Compound & Symmetry & Case & Method & Remark & Result \\
\hline
monoclinic CuAlSSe & Cc & (0 1 0) surface, 15.3 Å film & LDA & - & CBM depth below vacuum 4.05 eV \\
CdIn2S2Se2 & C2 & Al substituting for In (site 1 of 2), 1 in 10 & r2SCAN & - & substitution energy E$_{sub}$ -1.05 eV \\
cubic Mg$_{8}$Si$_{3}$Ge & Pm-3m & - & PET-OMat-S (machine-learned potential) & - & formation enthalpy -0.18 eV/atom \\
monoclinic Ti$_{6}$Si$_{2}$CN$_{2}$ & C2 & - & PET-MAD-S 1.6 (machine-learned potential) & - & compression modulus 157 GPa \\
Tl5Te3 & I4/mcm & neutral Tl-on-Te antisite (8-fold site), 32-atom cell & r2SCAN & - & DOS near E$_{F}$ (about ±0.4 eV) 0.175 states/eV per atom \\
Zr3Cr2N5 & C2/m & neutral Cr vacancy, 30-atom cell, from the pure elements & PBEsol & - & formation enthalpy 0.51 eV \\
cubic MnFeAl$_{2}$ & Fm-3m & - & LDA & - & calculated band gap E$_{g}$ 0.00 eV \\
CoPt$_{2}$Cu & - & slab cut parallel to the (110) plane, about 8 Å thick, with Ir for the outermost Co & r2SCAN & - & workfunction 5.32 eV \\
layered hexagonal MgMoN$_{2}$ & - & Se$_{N}$, 1 in 16 & HSE06 & - & calculated E$_{gap}$ (HOMO-LUMO) 0.000 eV \\
tetragonal UCuSb$_{2}$ & P4/nmm & (1 0 0) surface, 6.4 Å film & rMS-RPBEl & doubtful: it includes the strain energy of another functional's geometry & E$_{surf}$ 0.92 J/m2 \\
trigonal CsYMnBr$_{6}$ & P312 & - & HSE06 & - & V/N 40.4 Å3/atom \\
cubic Y$_{2}$IrNi & Fm-3m & (1 1 0) surface, 7.1 Å film & HSE06 & doubtful: it includes the strain energy of another functional's geometry & E$_{surf}$ 1.33 J/m2 \\
cubic MgPdAuZn & F-43m & - & LDA & doubtful: it includes the strain energy of another functional's geometry & formation enthalpy -0.54 eV/atom \\
monoclinic In$_{3}$GaAlAs$_{3}$Sb$_{2}$ & Cm & - & MACE-MPA-0+D3(BJ) (machine-learned potential) & - & compression modulus 54 GPa \\
rhombohedral MgNi$_{2}$SbO$_{6}$ & R3 & Pd$_{Ni}$ (site 2 of 2), 1 in 8 & HSE06 & - & DOS near E$_{F}$ (about ±0.4 eV) 0.111 states/eV per atom; near-E$_{F}$ spin polarization 100 %; total spin moment per cell 12 Bohr magnetons; max. atomic spin moment m$_{s}$ 1.620 Bohr magnetons \\
monoclinic ScZr$_{5}$N$_{6}$ & C2/m & (0 1 0) surface, 14.5 Å film & r2SCAN & - & E$_{surf}$ 2.96 J/m2 \\